Simulation summary

Calculations on an atomically thin sheet of ordered W₀.₇₅Mo₀.₂₅S₁.₇₅Te₀.₂₅ (strained -1.2% along both in-plane axes) with DFT (PBE) (remark: doubtful) yield a CBM effective mass of 0.54 m0.
With DFT (PBE), we obtain for ordered NaPbCl₁.₅I₁.₅ [P4̄m2] (at p = 1 GPa) a CBM effective mass of 0.42 m0.